HSE06 run on monoclinic zirconia in P2_1/c, no. 14, iron replacing zirconium, charge -2, spin 2, about C1 symmetry, nucleus: O with 2 Zr at 1.99 to 2.07 Å and 1 Fe at 2.11 Å, 2.11 Å from the atom with the most spin finished: ¹⁷O hyperfine coupling (Axx + Ayy + Azz)/3 = -9.61 MHz, ¹⁷O dipolar hyperfine coupling T (A∥ = a_iso + 2T) = -1.42 MHz, ¹⁷O NQCC = -1.01 MHz, nuclear quadrupole coupling asymmetry η = 0.28, integrated spin magnetization in the atom's Voronoi volume = 0.035 electrons, s-projected spin magnetization within the atom's PAW sphere = 0.004 electrons
PBEsol on HSE06 geometries run on monoclinic HfO2 in P21/c, Nb on Hf's site next to a vacancy of O, charge -2, spin 1/2, on the O site with 4 Hf at a mean 2.20 Å, about C1 symmetry, nucleus: O with 2 Hf at 2.01 to 2.02 Å and 1 Nb at 2.08 Å, 2.08 Å from the atom with the most spin finished: ¹⁷O hyperfine coupling (Axx + Ayy + Azz)/3 = -1.98 MHz, ¹⁷O dipolar hyperfine coupling T (A∥ = a_iso + 2T) = -5.50 MHz, integrated spin magnetization in the atom's Voronoi volume = 0.051 electrons
PBEsol on HSE06 geometries run on α-Al2O3 in R-3c, Mg on Al's site next to Si on Al's site, charge +1, spin 1/2, about C1 symmetry, nucleus: O with 3 Al at 1.85 to 1.92 Å and 1 Mg at 2.09 Å, 2.68 Å from the atom with the most spin finished: ¹⁷O hyperfine coupling (Axx + Ayy + Azz)/3 = -1.44 MHz, ¹⁷O dipolar hyperfine coupling T (A∥ = a_iso + 2T) = -6.19 MHz, ¹⁷O NQCC = 2.90 MHz, integrated spin magnetization in the atom's Voronoi volume = 0.037 electrons
PBEsol on HSE06 geometries run on HZO in Pc, no. 7, aluminum-nitrogen pair (Al_Zr–N_O), polar orthorhombic phase, Hf and Zr in alternate (001) planes, charge -1, spin 1/2, on the O site with 1 Hf and 2 Zr at a mean 2.11 Å, about C1 symmetry, nucleus: O with 2 Zr at 2.02 to 2.20 Å and 1 Hf at 2.12 Å, 2.7 Å from the atom with the most spin finished: ¹⁷O hyperfine coupling (Axx + Ayy + Azz)/3 = -11.1 MHz, ¹⁷O dipolar hyperfine coupling T (A∥ = a_iso + 2T) = -9.06 MHz, ¹⁷O NQCC = 1.32 MHz, integrated spin magnetization in the atom's Voronoi volume = 0.057 electrons
HSE06 run on alpha-quartz SiO2 in P3221, S on O's site next to S on O's site, charge +1, spin 1/2, about C2 symmetry, nucleus: O with 2 Si at 1.59 to 1.63 Å, 3.17 Å from the atom with the most spin, mean of 2 alike finished: ¹⁷O hyperfine coupling (Axx + Ayy + Azz)/3 = -0.61 MHz, ¹⁷O dipolar hyperfine coupling T (A∥ = a_iso + 2T) = -0.86 MHz, ¹⁷O NQCC = -5.41 MHz, nuclear quadrupole coupling asymmetry η = 0.11, integrated spin magnetization in the atom's Voronoi volume = 0.004 electrons, PAW-sphere p spin population of the atom = 0.003 electrons
HSE06 run on hafnium silicate in I4_1/amd, no. 141, missing silicon atom, charge +2, spin 2, about Cs symmetry, nucleus: O with 1 Si at 1.65 Å and 2 Hf at 2.15 to 2.25 Å, 2.59 Å from the atom with the most spin (remark: a lower, rearranged state exists; the state is in doubt) finished: ¹⁷O hyperfine coupling (Axx + Ayy + Azz)/3 = -7.08 MHz, ¹⁷O dipolar hyperfine coupling T (A∥ = a_iso + 2T) = 4.64 MHz, ¹⁷O NQCC = -2.67 MHz, nuclear quadrupole coupling asymmetry η = 0.83, integrated spin magnetization in the atom's Voronoi volume = 0.205 electrons, s-projected spin magnetization within the atom's PAW sphere = 0.005 electrons
PBEsol on HSE06 geometries run on beta-gallium oxide, iron-sulfur pair (Fe_Ga–S_O), charge +2, spin 5/2, on the O site with 3 Ga at a mean 1.91 Å and the Ga site with 6 O at a mean 2.00 Å, about C1 symmetry, nucleus: O with 2 Ga at 1.85 to 1.87 Å and 1 Fe at 1.94 Å, 1.94 Å from the atom with the most spin finished: ¹⁷O hyperfine coupling (Axx + Ayy + Azz)/3 = -15.2 MHz, ¹⁷O dipolar hyperfine coupling T (A∥ = a_iso + 2T) = 1.99 MHz, ¹⁷O NQCC = 5.24 MHz, integrated spin magnetization in the atom's Voronoi volume = 0.165 electrons
DD-PBE0 on HSE06 geometries run on MgO in Fm-3m, Ti on Mg's site next to a vacancy of Mg, charge -1, spin 1/2, about Cs symmetry, nucleus: O with 1 Ti at 2.00 Å and 4 Mg at 2.00 to 2.11 Å, 2.0 Å from the atom with the most spin finished: ¹⁷O hyperfine coupling (Axx + Ayy + Azz)/3 = 1.93 MHz, ¹⁷O dipolar hyperfine coupling T (A∥ = a_iso + 2T) = -3.80 MHz, ¹⁷O NQCC = 1.28 MHz, integrated spin magnetization in the atom's Voronoi volume = 0.021 electrons
r²SCAN on HSE06 geometries run on tetragonal germanium dioxide, technetium replacing germanium, charge +1, spin 1, about C2h symmetry, nucleus: O with 1 Tc at 1.91 Å and 2 Ge at 1.91 to 1.95 Å, 1.91 Å from the atom with the most spin, mean of 2 alike (remark: the ground state is unsure; in a test radical the isotropic part was over 25% off the all-electron value) finished: ¹⁷O hyperfine coupling (Axx + Ayy + Azz)/3 = -2.57 MHz, ¹⁷O dipolar hyperfine coupling T (A∥ = a_iso + 2T) = 1.75 MHz
r²SCAN on HSE06 geometries run on wurtzite zinc oxide, manganese replacing zinc, charge 0, spin 5/2, about C3v symmetry, nucleus: O with 3 Zn at 1.96 to 1.97 Å and 1 Mn at 2.04 Å, 2.04 Å from the atom with the most spin (remark: in a test radical the isotropic part was over 25% off the all-electron value) finished: ¹⁷O hyperfine coupling (Axx + Ayy + Azz)/3 = -9.01 MHz, ¹⁷O dipolar hyperfine coupling T (A∥ = a_iso + 2T) = -0.64 MHz
HSE06 run on tetragonal strontium titanate in I4/mcm, no. 140, rhenium replacing titanium, charge 0, spin 3/2, about C4h symmetry, nucleus: O with 1 Ti at 1.93 Å, 1 Re at 1.99 Å and 4 Sr at 2.78 to 2.80 Å, 1.99 Å from the atom with the most spin, mean of 6 alike (remark: some of the distortion may be the host's own) finished: ¹⁷O hyperfine coupling (Axx + Ayy + Azz)/3 = 0.78 MHz, ¹⁷O dipolar hyperfine coupling T (A∥ = a_iso + 2T) = 2.07 MHz, ¹⁷O NQCC = -2.73 MHz, nuclear quadrupole coupling asymmetry η = 0.01, integrated spin magnetization in the atom's Voronoi volume = 0.098 electrons, PAW-sphere p spin population of the atom = 0.037 electrons
DD-PBE0 on HSE06 geometries run on anatase titanium dioxide in I4_1/amd, no. 141, nitrogen-nitrogen pair (N_O–N_O), charge -1, spin 1/2, about C1 symmetry, nucleus: O with 3 Ti at 1.93 to 1.99 Å, 2.76 Å from the atom with the most spin (remark: this charge is never the stable one) finished: ¹⁷O hyperfine coupling (Axx + Ayy + Azz)/3 = -8.34 MHz, ¹⁷O dipolar hyperfine coupling T (A∥ = a_iso + 2T) = -5.35 MHz, ¹⁷O NQCC = -0.97 MHz, integrated spin magnetization in the atom's Voronoi volume = 0.033 electrons
HSE06 run on zircon-type ZrSiO4, nitrogen replacing oxygen, charge +3, spin 1, about C1 symmetry, nucleus: O with 1 Si at 1.62 Å and 2 Zr at 2.16 to 2.27 Å, 2.53 Å from the atom with the most spin (remark: this charge is never the stable one; a lower, rearranged state exists) finished: ¹⁷O hyperfine coupling (Axx + Ayy + Azz)/3 = -8.42 MHz, ¹⁷O dipolar hyperfine coupling T (A∥ = a_iso + 2T) = -4.68 MHz, ¹⁷O NQCC = -2.62 MHz, nuclear quadrupole coupling asymmetry η = 0.73, integrated spin magnetization in the atom's Voronoi volume = 0.050 electrons, s-projected spin magnetization within the atom's PAW sphere = 0.002 electrons